Within HSE, AcMgPTe (P21/c) is found to have a theoretical smallest valence-to-conduction band separation at the same k-point of 1.43 eV.
Within r2SCAN+D4, Y2H5Cl (R3m) is found to have a total magnetic moment per atom of 0.00 μ_B/atom.
Hf3Ga2 (Cmmm) was studied in r²SCAN, where its E_f equals -0.36 eV per atom.
Within r²SCAN, CsPtSb (P-6m2) is found to have a crystal density of 7.13 g/cm³, a cohesive energy per atom of 3.42 eV per atom and a density of states at the Fermi energy of 0.92 per eV per atom.